Ag2ZnSeBr2 (Cmc21) by r2SCAN+rVV10 => formation energy -0.5 eV per atom
tin fluoride SnF₄ (I4₁/a) by r2SCAN => formation energy -2.6 eV per atom; vs experiment: SnF4 (I4/mmm): formation enthalpy = -1188 kJ/mol (298.15 K)